DFT results

Compound	Case	Functional	Height of Rh above the clean surface's top atoms [Å]	Displacement of Rh from the lattice site [Å]	Distance from Rh to the nearest Ni [Å]	Distance from Rh to the nearest Si [Å]	Bader charge of Rh [e]	Largest displacement of a host atom [Å]
single Rh-for-Si substitution 2.5 Å under the mixed Ni–Si termination of NiSi(111)	axes b < a < c	rev-vdW-DF2	-2.17	0.33	2.53	2.54	-0.48	0.82